First-principles data

KO3Br (space group R3m) ((0001) in-plane biaxial strain of +3.6%) was studied in r2SCAN, where its elastic strain energy equals 5.188 meV atom⁻¹ and its average in-plane normal stress (+ tensile, − compressive) equals 1.413 GPa.
Within PBE, InAlP2 (space group P-4m2) (-3.6% uniaxial strain along [100], other dimensions held) is found to have an elastic strain energy of 13.02 meV atom⁻¹ and a stress along the uniaxial loading direction (positive for tension) of -5.052 GPa.